Computed values

Crystal; Space group; Functional; Remark; Energy of mixing from MgZn3SeTe3 and MgHg3SeTe3 in the Pmm2 structure [meV/atom]
HgZn2MgSeTe3; Pm, No. 6; HSEsol; doubtful: it includes the strain energy of another functional's geometry; 3.466
Hg2ZnMgSeTe3; Pmm2, No. 25; DFT-HSE06; doubtful: it includes the strain energy of another functional's geometry; 6.088